Simulation summary

FeSi-type ruthenium monosilicide, Fe incorporated on the Si sublattice, 1 in 16; PBEsol+SOC; net spin moment of the cell: 3.991 μB; largest spin moment on one atom: 2.855 μB; largest orbital moment on one atom, in size: 0.059 μB
NdOI (P4/nmm); mBEEF; density of states within about 0.4 eV of the Fermi level: 0.864 states/eV per atom; spin polarisation near the Fermi level: 99.99 %; largest spin moment on one atom: 2.845 μB
LaYMn$_{4}$Si$_{4}$ (P4/mmm, #123), neutral Mn on the Si site (4-fold site), 30-atom cell, from the pure elements; SevenNet-l3i5 (machine-learned potential); formation energy: 1.86 eV
In$_{2}$Al$_{5}$As$_{4}$Sb$_{3}$ (Cm, #8), neutral As on the Al site (site 4 of 5), 42-atom cell, from the pure elements; r²SCAN; formation energy: 2.10 eV